Computed values

We ran r²SCAN+rVV10 shifted to the HSE06 gap on VS₂Br₂ [C2/m, monoclinic] and found that its computed onset above band gap is 0.10 eV, its onset of direct absorption at 10 per μm is 3.20 eV, its direct absorption at 589 nm is 0.00 per μm and its efficiency of an ideal solar cell 0.5 μm thick by direct absorption is 9.2 %. When Ba₂AgF₆ [Cmce, orthorhombic] is calculated with r²SCAN shifted to the HSE06 gap, the onset of direct absorption at 1 per μm is 2.88 eV, the computed onset above band gap is 0.15 eV, the onset of direct absorption at 10 per μm is 2.88 eV, the direct absorption at 589 nm is 0.00 per μm and the efficiency of an ideal solar cell 0.5 μm thick by direct absorption is 5.5 %. When Pt₃Al₅Si [C2/c, monoclinic] is calculated with r2SCAN meta-GGA, the states at the Fermi level per eV per atom of its element (Pt 5d) is 0.17, the states at the Fermi level per eV per atom of its element (Al 3p) is 0.36 and the states at the Fermi level per eV per atom of its element (Si 3p) is 0.35. When SrPd₄Ag₂ [I4/mmm, tetragonal] is calculated with r2SCAN meta-GGA, the electrons per atom (filled shells, Pd 4d) is 9.6, the band centre from the Fermi level (filled shells, Pd 4d) is -2.05 eV, the electrons per atom (filled shells, Ag 4d) is 9.8 and the band centre from the Fermi level (filled shells, Ag 4d) is -4.40 eV. When fresnoite-type Rb₂V₃O₈ is calculated with r²SCAN+U, the mean Bader basin volume (Rb) is 26.7 Å³, the mean Bader basin volume (V) is 7.9 Å³ and the mean Bader basin volume (O) is 18.1 Å³. We ran r²SCAN+rVV10 on C₁₇H₁₇ClIN₃O [Cc, monoclinic] and found that its mean Bader charge (C) is 0.13 e, its mean Bader charge (H) is 0.09 e, its mean Bader charge (O) is -1.16 e, its mean Bader charge (N) is -0.55 e, its mean Bader charge (I) is -0.75 e and its mean Bader charge (Cl) is -0.25 e. When SbTe₂Se₆ [C2/m, monoclinic] is calculated with r²SCAN+rVV10, the shear modulus is 14.0 GPa, the Young's modulus is 36.6 GPa, the Poisson ratio is 0.31, the density is 5.74 g/cm³, the hydrostatic bulk modulus is 28.4 GPa and the universal anisotropy index is 2.6. We ran HSE06 hybrid DFT on Na2MnScS4 [P2/m] and found that its computed band gap is 0.0 eV.